Simulation summary

[r²SCAN on r²SCAN+rVV10 geometries] OH-terminated m-ZrO₂(-111) (4.5 bridging OH nm⁻²), surface Zr atom (bonded to 6 O, and to N of the adsorbate; 1.2 Å below the adsorbate-free surface's top heavy atom) beside the adsorbed product of the step O-Zr(C5H5)(NMe2)2* + O3 → O-Zr(C5H5)(NMe2)(NMeCH2-OOOH)* (earlier: ZrCp(NMe2)3 binds at O-H and loses NMe2 as HNMe2), θ = 0.75 nm⁻² (remark: the product may have lower forms): Bader charge of Zr (ground state) = 2.65 e, Bader charge of Zr (with the core hole, counting its charge) = 2.67 e